First-principles data

- chalcopyrite CdGeAs2, Fe interstitial defect: the study of a defect (r2SCAN, against HSE06's band edges) defect formation energy E_f (EF at midgap, most favorable chemical potentials) 1.80 eV, formation energy of the interstitial with the Fermi level at midgap, referenced to the pure element 1.72 eV
- 2H-InSe (P63/mmc), S interstitial defect: the study of a defect (r2SCAN+rVV10, against HSE06's band edges) defect formation energy E_f (EF at midgap, most favorable chemical potentials) 0.69 eV, formation energy of the interstitial with the Fermi level at midgap, referenced to the pure element -0.21 eV